Calculated properties

Calculations on Cd5 S5 Se1 Zn1 (No. 3) (-3% uniaxial deformation along [001]) with Stillinger-Weber (force field) yield an energy relative to the unstrained structure of 5.893 meV per atom and a uniaxial tensile stress (negative in compression) of -2.543 GPa. With PET-MAD-S 1.6 (machine-learned potential), we obtain for YSc4N5 (I4/m) (+1% biaxial strain in the (110) plane) an energy relative to the unstrained structure of 2.914 meV per atom and an avg. in-plane stress (+ = tension) of 3.908 GPa. With DFT (PBEsol), we obtain for Se4 Sn1 Zr1 (No. 82) (+4.5% biaxial strain parallel to (110), zero out-of-plane strain) an energy relative to the unstrained structure of 11.75 meV per atom and an avg. in-plane stress (+ = tension) of 1.386 GPa. Calculations on Co1 Pt1 Ti2 Zr2 (No. 12) (+2% isotropic strain within the (100) plane) with PET-OMat-S (machine-learned potential) yield an energy relative to the unstrained structure of 8.382 meV per atom and an avg. in-plane stress (+ = tension) of 3.839 GPa. With SevenNet-0 (machine-learned potential), we obtain for hcp cobalt metal (+3.6% biaxial strain parallel to (0001), zero out-of-plane strain) an energy relative to the unstrained structure of 24.53 meV per atom and an avg. in-plane stress (+ = tension) of 10.67 GPa. With EAM (force field), we obtain for Al5 Cu3 (No. 25) (-2.25% uniaxial deformation along [001]) an energy relative to the unstrained structure of 3.589 meV per atom and a uniaxial tensile stress (negative in compression) of -3.770 GPa. With MACE-MPA-0 (machine-learned potential), we obtain for tungstia (WO3) (No. 1) (-1.5% isotropic strain within the (001) plane) (remark: doubtful) an energy relative to the unstrained structure of 3.727 meV per atom and an avg. in-plane stress (+ = tension) of -2.458 GPa. With GFN1-xTB (tight binding), we obtain for In5P3As2 (Cm) (-2.4% uniaxial strain along [010]) an energy relative to the unstrained structure of 2.974 meV per atom and a uniaxial tensile stress (negative in compression) of -1.480 GPa. With PET-OMat-S (machine-learned potential), we obtain for Ti2Nb3VN6 (P3m1) (+3% biaxial strain in the (0001) plane, other dimensions held) an energy relative to the unstrained structure of 27.51 meV per atom and an avg. in-plane stress (+ = tension) of 13.37 GPa. With PET-OMat-S (machine-learned potential), we obtain for Na2 S6 Te1 V3 (No. 189) ([0001], [1-100] shear strain component = +1.12%) an energy relative to the unstrained structure of 0.039 meV per atom and a shear stress σs of 0.081 GPa. Calculations on Mg2CdPb (Pmm2) (-2% biaxial strain in the (100) plane) with DFT (PBE) (remark: doubtful) yield an energy relative to the unstrained structure of 4.533 meV per atom. Calculations on wurtzite boron nitride (+0.5% isotropic strain within the (10-10) plane) with DFT (LDA) yield an energy relative to the unstrained structure of 0.946 meV per atom and an avg. in-plane stress (+ = tension) of 5.217 GPa. With DFT (PBE), we obtain for Ba1 Nb1 O6 Sc1 Sr1 (No. 129) (-3.6% strain along the [110] axis, no transverse cell relaxation) (remark: doubtful) an energy relative to the unstrained structure of 19.48 meV per atom. Calculations on Si1 Sn1 (No. 69) (-2.4% isotropic strain within the (010) plane) with rSCAN yield an energy relative to the unstrained structure of 13.10 meV per atom and an avg. in-plane stress (+ = tension) of -2.957 GPa. With PET-OMat-S (machine-learned potential), we obtain for orthorhombic barium diiodide (+0.75% uniaxial deformation along [100]) an energy relative to the unstrained structure of 0.139 meV per atom and a uniaxial tensile stress (negative in compression) of 0.134 GPa. With DFT (LDA), we obtain for Co1 Li2 O4 Rh1 (No. 12) (-1.5% isotropic strain within the (100) plane) (remark: doubtful: it includes the strain energy of another functional's geometry) an energy relative to the unstrained structure of -8.109 meV per atom. Calculations on Al2 Ga3 In1 N6 (No. 6) (+1% uniaxial deformation along [010]) with DFT (PBEsol) yield an energy relative to the unstrained structure of 0.892 meV per atom and a uniaxial tensile stress (negative in compression) of 2.515 GPa. With DFT (PBEsol), we obtain for MnP-type NiSi (Pnma) (-0.8% biaxial strain in the (001) plane) an energy relative to the unstrained structure of 1.673 meV per atom and an avg. in-plane stress (+ = tension) of -2.638 GPa. With MACE-MPA-0 (machine-learned potential), we obtain for In1 N2 Sc1 (No. 156) (+2.4% isotropic strain within the (0001) plane) an energy relative to the unstrained structure of 10.19 meV per atom and an avg. in-plane stress (+ = tension) of 4.117 GPa. Calculations on Al1 In6 P7 (No. 119) (+4.5% isotropic strain within the (001) plane) with GFN1-xTB (tight binding) yield an energy relative to the unstrained structure of 23.12 meV per atom and an avg. in-plane stress (+ = tension) of 3.179 GPa. Calculations on Ga3 In1 P4 (No. 160) (+2.4% biaxial strain parallel to (11-20), zero out-of-plane strain) with PET-OMAD-S (machine-learned potential) yield an energy relative to the unstrained structure of 13.00 meV per atom and an avg. in-plane stress (+ = tension) of 3.887 GPa. Calculations on Ga2 S1 Se1 (No. 156) (-4.5% biaxial strain parallel to (0001), zero out-of-plane strain) with PBE+D3(BJ) yield an energy relative to the unstrained structure of 42.62 meV per atom and an avg. in-plane stress (+ = tension) of -7.009 GPa. Calculations on lanthanum yttriate (LaYO3) (No. 156) (+2.25% isotropic strain within the (10-10) plane) with DFT (PBE) yield an energy relative to the unstrained structure of 2.898 meV per atom and an avg. in-plane stress (+ = tension) of 1.435 GPa. Calculations on Mo4 S1 Te7 (No. 156) ([1-100], [11-20] shear strain component = +0.75%) with rev-vdW-DF2 yield an energy relative to the unstrained structure of 0.232 meV per atom and a shear stress σs of 0.385 GPa.